Calculated properties

At the DFT-r2SCAN level, H interstitial in low-density amorphous InGaZnO₄ (5.53 g/cm³) (168-atom model no. 4, EF = E_CBM, chemical potential from ½H₂) (remark: a learned potential made the glass; the activation energy is too high, to judge by measurements; corrected for the glass's own relaxation) shows a lowest formation energy plus long-range migration barrier (charge +1) of 0.13 eV.